[HSE06 on r2SCAN geometries] amorphous phase of In-Ga-Zn-O with 2:1:3 cation stoichiometry, In atom (bonded to 6 O at 2.07 to 2.48 Å), defect-free, quenched sample 5 (remark: such values missed their lab check, which had only other elements; a learned potential made the glass): nuclear quadrupole interaction constant C_Q(¹¹⁵In) = 193 MHz
[HSE06 on r2SCAN geometries] amorphous phase of In-Ga-Zn-O with 1:4:1 cation stoichiometry, In atom (bonded to 5 O; to 4 O without the defect; 3.85 Å from the defect) at interstitial H (charge -1; as a hydroxyl; nearest metals Ga at 2.4 Å, Ga at 2.5 Å, In at 2.5 Å, Ga at 3.3 Å and Ga at 3.5 Å) (remark: such values missed their lab check, which had only other elements; a learned potential made the glass; the structure isn't a minimum in HSE06; metals trap two of the electrons, and in HSE06 such forms are almost never as stable as charge +1; includes a lasting rearrangement of the glass): nuclear quadrupole interaction constant C_Q(¹¹⁵In) = -267 MHz
[HSE06 on r2SCAN geometries] amorphous In-Zn oxide (In:Zn = 2:1), In atom (bonded to 5 O; to 6 O without the defect; 2.41 Å from the defect) at an O vacancy holding one H (charge +1; as H on metal; the missing O was bonded to 3 In and 1 Zn; nearest metals In at 2.3 Å, In at 2.4 Å, In at 2.4 Å, Zn at 2.7 Å and In at 2.9 Å) (remark: such values missed their lab check, which had only other elements; a learned potential made the glass; the structure isn't a minimum in HSE06; includes a lasting rearrangement of the glass): nuclear quadrupole interaction constant C_Q(¹¹⁵In) = -186 MHz
[HSE06 on r2SCAN geometries] amorphous phase of In-Ga-Zn-O with 2:3:1 cation stoichiometry, In atom (bonded to 4 O; to 5 O without the defect; 2.56 Å from the defect) at interstitial H (charge -1; as H on metal; nearest metals Zn at 1.6 Å, Zn at 1.8 Å, In at 2.6 Å, Ga at 3.1 Å and Ga at 3.4 Å) (remark: such values missed their lab check, which had only other elements; a learned potential made the glass; usually not the lowest form at this charge; includes a lasting rearrangement of the glass): nuclear quadrupole interaction constant C_Q(¹¹⁵In) = 379 MHz
[HSE06 on r2SCAN geometries] amorphous In2O3, In atom (bonded to 5 O at 2.12 to 2.20 Å), defect-free, quenched sample 7 (remark: such values missed their lab check, which had only other elements; a learned potential made the glass): nuclear quadrupole interaction constant C_Q(¹¹⁵In) = 309 MHz
[LAK on r2SCAN geometries] non-crystalline In-Zn oxide of metal composition In:Zn = 5:1, In atom (bonded to 6 O; 3.62 Å from the defect) at an O vacancy with one H 2.1 Å away (charge -1; as H on metal; the missing O was bonded to 3 In; the metals nearest to the vacant site are In at 1.7 Å, In at 1.8 Å, In at 2.2 Å, In at 3.6 Å and In at 3.9 Å) (remark: such values missed their lab check, which had only other elements; a learned potential made the glass; the structure isn't a minimum in HSE06; metals trap two of the electrons, and in HSE06 such forms are almost never as stable as charge +1; the sign means little, as η is near 1): nuclear quadrupole interaction constant C_Q(¹¹⁵In) = -216 MHz
[LAK on r2SCAN geometries] non-crystalline In-Ga oxide of metal composition In:Ga = 1:1, In atom (bonded to 5 O; 2.67 Å from the defect) at an O vacancy (charge +2; the missing O was bonded to 3 In; nearest metals In at 2.7 Å, In at 2.7 Å, Ga at 2.8 Å, In at 2.9 Å and In at 3.2 Å) (remark: such values missed their lab check, which had only other elements; a learned potential made the glass): nuclear quadrupole interaction constant C_Q(¹¹⁵In) = -195 MHz
[HSE06 on r2SCAN geometries] amorphous phase of In-Ga-Zn-O with 3:2:1 cation stoichiometry, In atom (bonded to 5 O at 2.04 to 2.21 Å), defect-free, quenched sample 7 (remark: such values missed their lab check, which had only other elements; a learned potential made the glass): nuclear quadrupole interaction constant C_Q(¹¹⁵In) = 139 MHz
[r²SCAN] non-crystalline In-Zn oxide of metal composition In:Zn = 1:3, In atom (bonded to 6 O at 2.13 to 2.26 Å), defect-free, quenched sample 5 (remark: such values missed their lab check, which had only other elements; a learned potential made the glass): nuclear quadrupole interaction constant C_Q(¹¹⁵In) = -153 MHz, quadrupolar asymmetry parameter ηQ = 0.78
[LAK on r2SCAN geometries] amorphous In-Ga oxide (In:Ga = 3:1), In atom (bonded to 6 O; 2.93 Å from the defect) at interstitial H (charge +1; as a hydroxyl; nearest metals In at 2.4 Å, In at 2.4 Å, In at 2.8 Å, In at 2.9 Å and In at 2.9 Å) (remark: such values missed their lab check, which had only other elements; a learned potential made the glass): nuclear quadrupole interaction constant C_Q(¹¹⁵In) = 145 MHz
[HSE06 on r2SCAN geometries] amorphous In-Ga oxide (In:Ga = 1:2), In atom (bonded to 5 O; 3.80 Å from the defect) at an O vacancy (charge +2; the missing O was bonded to 2 In and 2 Ga; nearest metals Ga at 2.3 Å, In at 2.4 Å, Ga at 2.4 Å, In at 2.4 Å and Ga at 3.3 Å) (remark: such values missed their lab check, which had only other elements; a learned potential made the glass): nuclear quadrupole interaction constant C_Q(¹¹⁵In) = -82 MHz
[r²SCAN] non-crystalline In-Zn oxide of metal composition In:Zn = 1:2, In atom (bonded to 4 O at 2.05 to 2.23 Å), defect-free, quenched sample 5 (remark: such values missed their lab check, which had only other elements; a learned potential made the glass): nuclear quadrupole interaction constant C_Q(¹¹⁵In) = 254 MHz, quadrupolar asymmetry parameter ηQ = 0.88